Computed values

Q: What does HSE06 give for NbV3Ni8 (Immm) (+1% biaxial strain in the (001) plane)?
A: The density of states within about 0.4 eV of the Fermi level is 0.369 states/eV per atom, the energy relative to the unstrained cell is 3.277 meV/atom and the mean in-plane stress, positive in tension is 4.364 GPa.

Q: What does AM05 give for AgRhCo4Al6 (I4/mmm)?
A: The density of states within about 0.4 eV of the Fermi level is 0.442 states/eV per atom.

Task: estimate the r²SCAN result for Cu3In3SeS5 (P31m).
Answer: density of states within about 0.4 eV of the Fermi level 0.132 states/eV per atom, shear modulus (Hill average) 21.33 GPa, Young's modulus (Hill average) 57.85 GPa, elastic constant C11 98.09 GPa, elastic constant C12 55.51 GPa and elastic constant C13 41.74 GPa

Task: estimate the r²SCAN result for Ru2Rh4In5Ga (I4mm) (uniaxial [110] strain of +2%).
Answer: density of states within about 0.4 eV of the Fermi level 0.385 states/eV per atom, energy relative to the unstrained cell 2.964 meV/atom and uniaxial stress, positive in tension 2.961 GPa

Task: estimate the LDA result for Sr2Zn3NiSi4N2 (C222).
Answer: density of states within about 0.4 eV of the Fermi level 0.255 states/eV per atom

Q: What does SOGGA give for theta-TaN?
A: The density of states within about 0.4 eV of the Fermi level is 0.061 states/eV per atom.

Q: What does r²SCAN give for MoSnPb (Ima2)?
A: The density of states within about 0.4 eV of the Fermi level is 0.492 states/eV per atom, the highest zone-centre vibration of the computed cell is 202.5 cm⁻¹ and the energy of mixing from MoSn2 and MoPb2 in the I4/mcm structure is 14.90 meV/atom.

Task: estimate the GGA-PBEsol result for Be2TeO (P-4m2).
Answer: density of states within about 0.4 eV of the Fermi level 0.149 states/eV per atom

Q: What does BEEF-vdW give for Mo2RuIr5Al4 (I4/mmm) (uniaxial [100] strain of +0.8%)?
A: The density of states within about 0.4 eV of the Fermi level is 0.327 states/eV per atom.

Task: estimate the BEEF-vdW result for Ag2In4Ni2BiSb3 (C2).
Answer: density of states within about 0.4 eV of the Fermi level 0.500 states/eV per atom

Task: estimate the r2SCAN+D4 result for MgCdIn (F-43m).
Answer: density of states within about 0.4 eV of the Fermi level 0.356 states/eV per atom

Q: What does HSE06 give for Ga3NAs2 (Imm2)?
A: The density of states within about 0.4 eV of the Fermi level is 0.019 states/eV per atom.

Q: What does GGA-PBEsol give for Si4Ge3C (P-43m)?
A: The density of states within about 0.4 eV of the Fermi level is 0.124 states/eV per atom and the energy of mixing from SiC and SiGe in the F-43m structure is 258.3 meV/atom.

Task: estimate the r2SCAN+SOC result for Ba2SrCu3O6 (C2/m) ((100) in-plane biaxial strain of +2.4%, no out-of-plane cell relaxation) (remark: doubtful: the average over energy may be far from the value at the Fermi level itself, and can even change the other way).
Answer: density of states within about 0.4 eV of the Fermi level 0.225 states/eV per atom

Task: estimate the SG4 result for BaCa5Sr3Mg3 (Cmm2).
Answer: density of states within about 0.4 eV of the Fermi level 1.119 states/eV per atom and energy of mixing from Ba2SrMg and Ca2SrMg in the P4/mmm structure 4.472 meV/atom

Task: estimate the HSE06 result for HfTa2W3C6 (P4/mmm).
Answer: density of states within about 0.4 eV of the Fermi level 0.309 states/eV per atom

Task: estimate the r²SCAN result for Mn8BC3 (P422).
Answer: density of states within about 0.4 eV of the Fermi level 1.095 states/eV per atom and highest zone-centre vibration of the computed cell 601.5 cm⁻¹

Task: estimate the LDA result for Pt4S2SeOTe4 (Cm).
Answer: density of states within about 0.4 eV of the Fermi level 0.298 states/eV per atom

Q: What does GAM give for Y6Pd2LiZn3 (I4mm)?
A: The density of states within about 0.4 eV of the Fermi level is 0.854 states/eV per atom.

Task: estimate the r2SCAN+D3(BJ) result for Hf7ZrAl4 (Cm).
Answer: density of states within about 0.4 eV of the Fermi level 0.606 states/eV per atom and energy of mixing from Zr2Al and Hf2Al in the P-62m structure 4.081 meV/atom

Task: estimate the v2-sregTM result for ZrAuGa (P-6m2).
Answer: density of states within about 0.4 eV of the Fermi level 0.369 states/eV per atom

Q: What does GGA-PBEsol give for Al6AsPS4 (C2/m)?
A: The density of states within about 0.4 eV of the Fermi level is 0.271 states/eV per atom, the shear modulus (Hill average) is 38.51 GPa, the Young's modulus (Hill average) is 100.6 GPa, the Poisson's ratio (Hill average) is 0.306, the longitudinal speed of sound in a polycrystal is 6.496 km/s and the transverse speed of sound in a polycrystal is 3.436 km/s.

Task: estimate the r²SCAN result for BaSr3Cu4Sb4 (C2/m).
Answer: density of states within about 0.4 eV of the Fermi level 0.162 states/eV per atom

Q: What does r2SCAN+rVV10 give for Mg2CoZn3 (R-3m)?
A: The density of states within about 0.4 eV of the Fermi level is 0.439 states/eV per atom.

Task: estimate the r²SCAN result for Ga4Al2N4SbP (Cm) ((100) in-plane biaxial strain of +3%, no out-of-plane cell relaxation).
Answer: density of states within about 0.4 eV of the Fermi level 0.082 states/eV per atom, energy relative to the unstrained cell 25.50 meV/atom and mean in-plane stress, positive in tension 8.673 GPa

Task: estimate the LDA result for YScAg3 (Cmcm).
Answer: density of states within about 0.4 eV of the Fermi level 0.712 states/eV per atom

Task: estimate the r2SCAN+rVV10 result for Sc2ZrCo3 (P4/mmm).
Answer: density of states within about 0.4 eV of the Fermi level 0.399 states/eV per atom, spin polarisation near the Fermi level 37.67 % and largest spin moment on one atom 1.188 μB

Q: What does GGA-PBEsol give for GaAl5N3As3 (P3m1) (fixed GaAl5N3P3 cell)?
A: The density of states within about 0.4 eV of the Fermi level is 0.139 states/eV per atom.

Task: estimate the r²SCAN result for Si3Sb4 (P63/m) (remark: doubtful).
Answer: density of states within about 0.4 eV of the Fermi level 0.269 states/eV per atom

Task: estimate the r²SCAN result for Ba3Lu2O7 (I4/mmm) ((110) in-plane biaxial strain of +2%, no out-of-plane cell relaxation).
Answer: density of states within about 0.4 eV of the Fermi level 0.984 states/eV per atom, energy relative to the unstrained cell 9.790 meV/atom and mean in-plane stress, positive in tension 4.258 GPa

Task: estimate the r2SCAN+D3(BJ) result for WTiSe3Te (P3m1).
Answer: density of states within about 0.4 eV of the Fermi level 0.355 states/eV per atom

Task: estimate the r²SCAN result for Ba2Ag2SO3 (Fmmm).
Answer: density of states within about 0.4 eV of the Fermi level 0.272 states/eV per atom and highest zone-centre vibration of the computed cell 530.4 cm⁻¹